{"compound": "Si–O hydrolysis of SiGe oxide by liquid water (cluster model: Si(OH)₃-OGe(OH)₃)", "system": "3 further explicit waters, in pure water, associative path", "method": "PBE0-D3(BJ)/SMD//B3LYP-D4", "remark": "this method missed its lab check", "Gibbs free energy of association of the separated reactants into the reactant complex at 25 °C [kJ mol⁻¹]": -3.8, "ΔG(INT1, adduct) at 25 °C relative to separated reactants [kJ mol⁻¹]": 53.2, "Gibbs free energy of TS2 (2 H transfers) relative to the separated reactants at 25 °C [kJ mol⁻¹]": 71.3, "ΔG(IM2) relative to isolated reactants (adduct, T = 25 °C) [kJ mol⁻¹]": 66.9, "Int3 adduct free energy vs. free reactants (25 °C) [kJ mol⁻¹]": 63.0, "G(product complex) − G(separated reactants) at 25 °C [kJ mol⁻¹]": 6.9}
{"compound": "gaseous WClBr", "system": "name: bromochlorotungsten", "method": "ωB97M-V//ωB97X-D3(BJ)", "remark": "a ground state's spin is unsure", "W 5d contribution to the orbital from which the electron is removed in vertical ionisation [%]": 69, "Br 4p contribution to the orbital from which the electron is removed in vertical ionisation [%]": 16, "Cl 3p contribution to the orbital from which the electron is removed in vertical ionisation [%]": 13, "root-mean-square orbital radius r_rms of the electron removed by vertical ionization [Å]": 1.7}